bare Pt(111), Ga atom (in C2H6Ga; bonded to 2 C, and to 3 Pt of the surface) of the adsorbed product of the step GaMe3 → GaMe2* + Me*, coverage 0.94 per nm² by r2SCAN ΔSCF on r2SCAN+rVV10 geometries (remark: its lab check passed, but had no case like this; the program warned about the relaxation's electronic state; its calibration, in a metal, may not carry over; the product may have lower forms) → BE(Ga 2p3/2) relative to the Fermi edge with single-line experimental calibration 1115.84 eV
bare Si0.5Ge0.5(100), with buckled dimers (p(2×2)), Ga atom (in C4H10Ga; bonded to 2 C, and to Ge of the surface) of reacted GaEt3 (split into C4H10Ga (on Ge) and C2H5 (on Si)), coverage 0.82 per nm² by r2SCAN ΔSCF on r2SCAN+rVV10 geometries (remark: its lab check passed, but had no case like this; one random arrangement of the alloy; its calibration, in a metal, may not carry over; other products may be lower) → Ga 2p3/2 core-level binding energy (CLBE, from the surface's pre-adsorption vacuum level, aligned to one measured peak) 1121.92 eV
hydroxylated β-Ga2O3(010), with 5.8 terminal OH and 5.8 bridging OH per nm², Ga atom (in C4H10Ga; bonded to 2 C, and to 2 O of the surface) of the adsorbed product of the step O-H* + GaEt3 → O-GaEt2* + C2H6, coverage 0.73 per nm² by HSE06 ΔSCF on r2SCAN+rVV10 geometries (remark: its lab check passed, but had no case like this; its calibration, in a metal, may not carry over; the product may have lower forms) → Ga 2p3/2 core-level binding energy (CLBE, from the surface's pre-adsorption vacuum level, aligned to one measured peak) 1122.09 eV
bare GaN (10-10) substrate, surface Ga atom (bonded to 4 N, and to Al of the adsorbate; 1.1 Å below the adsorbate-free surface's top heavy atom) beside reacted AlEt3 (split into C2H5Al (on Ga and N) and 2 × C2H5 (on Ga)), coverage 1.01 per nm² by PBEsol ΔSCF on r2SCAN+rVV10 geometries (remark: its lab check passed, but had no case like this; its calibration, in a metal, may not carry over; other products may be lower) → Ga 2p3/2 core-level binding energy (CLBE, from the surface's pre-adsorption vacuum level, aligned to one measured peak) 1121.68 eV